Mg2Ge2AsP3 (C2, no. 5), face: (1 1 -1)
functional: a search for surface states (r2SCAN)
calculated total in-gap energy width of surface states: 0.61 eV
calculated intrusion of filled surface bands into the bulk gap: 0.00 eV
calculated extension of empty surface states into the gap from the conduction band edge: 0.61 eV

BeLiNaF4 (Pnma, no. 62)
functional: r2SCAN
mean atomic volume: 10.8 Å³ per atom

ThBa4O6 (R-3c, no. 167)
functional: r2SCAN
mean atomic volume: 20.1 Å³ per atom

Al2Ca3O6 (I4/mmm, no. 139)
functional: HSE06
calculated energy gap: 4.21 eV

C15 Mo2Zr(111)
functional: r2SCAN
specific surface energy: 2.88 J m-2

C4H6O3 (P21/c)
functional: r2SCAN
r2SCAN high-frequency relative permittivity: 2.46

FeSb3O7(110) (C222_1, no. 20)
functional: r2SCAN+rVV10
remark: a learned potential puts a cut that couldn't be used 0.07 J/m² lower; the crystal distorts in a learned potential
semilocal electron affinity χ = E_vac − EC: 4.76 eV
IE (semilocal DFT): 4.91 eV

GaNi3Li (Pnma, no. 62)
functional: r2SCAN
formation energy from the elements: -0.19 eV atom⁻¹

In3AgNa2 (Pmm2, no. 25)
functional: r2SCAN+rVV10
modulus of rigidity (G): 18 GPa
Young modulus: 47 GPa

tetragonal Mo5Si3(210)
functional: r2SCAN
vacuum work function: 4.51 eV

ZnMgSi2P4 (I-4, no. 82)
functional: the study of doping limits (r2SCAN, against HSE06's band edges)
n-type doping limit below the conduction band minimum: -0.16 eV
lowest Fermi level attainable by p-type doping, referenced to the VBM: 0.51 eV

Zn3Se2S (Cc)
functional: r2SCAN
modulus of rigidity (G): 32 GPa
Young modulus: 83 GPa

GeIrSe (P2_1/c, no. 14)
functional: r2SCAN+rVV10
magnetic moment per atom: 0.00 μB/atom

Ca24Ti3SnO32 (Pm-3m)
functional: r2SCANh
mean atomic volume: 14.0 Å³ per atom

CoZn4 (P213)
functional: r2SCAN+rVV10
calculated energy gap: 0.00 eV

Ca8Ge7AsO24 (P-1, no. 2)
functional: r2SCANh
magnetic moment per atom: 0.00 μB/atom

PbZnLi6 (R-3m, no. 166)
functional: r2SCAN+rVV10
mean atomic volume: 17.4 Å³ per atom

Mn12Ge5 (R32)
functional: r2SCAN
E_form of the lowest-energy stoichiometric antisite pair: 1.09 eV

LaLiO2 (P2_1/c, no. 14)
functional: r2SCAN
modulus of rigidity (G): 53 GPa
Young modulus: 136 GPa

pyrite-type MgO2, lithium on the magnesium site (Li_Mg)
functional: the study of a defect in HSE06 (with r2SCAN's lattice and size correction)
defect acceptor ionization energy EA − EV calculated with HSE06: 1.12 eV
deepest defect level from the nearest band edge (HSE06): 1.12 eV

CaIrO3-type MgSiO3(111)
functional: r2SCAN
specific surface energy: 1.12 J m-2

Zr5LuGe4 (Amm2, no. 38)
functional: r2SCAN
largest atom-resolved magnetic moment: 0.15 μB
magnetization: 0.07 T
absolute DOS spin polarization at EF: 9 %
magnetic energy difference ΔE = E_other − EFM (lowest-energy other order): 4 meV per magnetic atom

Al3GaCdSb4Se (R3m, no. 160)
functional: r2SCAN+rVV10
modulus of rigidity (G): 29 GPa
Young modulus: 73 GPa

Hf2AlN MAX phase (P63/mmc), interstitial Ni
functional: revTPSS
binding energy (BE) of one additional Ni atom: 0.42 eV
relaxation volume of one Ni interstitial: 5.4 Å3
net spin moment change of the simulation cell after inserting one nickel atom: 0.00 μB

Zr2ZnN (Cmcm)
functional: PBEsol
volumetric mass density: 7.15 g/cm^3
energy relative to competing phases: 20 meV atom⁻¹
electronic density of states at the Fermi level N(EF): 0.55 per eV per atom

Ce3Te4(211) (I-43d, no. 220)
functional: r2SCAN
meta-GGA (r2SCAN) adsorption energy for *H: -0.566 eV
r²SCAN adsorption energy of CO: -2.23 eV
E_ads(H) − E_ads(CO) (r²SCAN): 1.67 eV

La3Te2S(10-12) (P-3m1, no. 164)
functional: r2SCAN
remark: on (10−12), O next to La, H to S
r2SCAN E_act for H2O_ads dissociation: 0.82 eV
kinetic barrier to dissociative adsorption of H2O gas with the r2SCAN meta-GGA: 0.12 eV
final-state energy for H2O dissociation onto adjacent sites (r2SCAN): 0.11 eV
energy of the H2O dissociation transition state with the r2SCAN functional: 0.12 eV

Sc4Pt3Ga (R3m)
functional: r2SCAN
modulus of rigidity (G): 34 GPa
Young modulus: 95 GPa

InCuGeTe4 (I-4, no. 82)
functional: r2SCAN+rVV10
magnetic moment per atom: 0.00 μB/atom

MoW12Sc11O48 (P2/m, no. 10)
functional: r2SCAN+U
mean atomic volume: 11.7 Å³ per atom

ZnBaOSe(10-10) (P6_3mc, no. 186)
functional: r2SCAN
specific surface energy: 0.42 J m-2

CdPtSi (P4/nmm, no. 129), neutral vacant platinum site (Va_Pt)
functional: r2SCAN
change in net magnetic moment per vacancy: 0.00 μB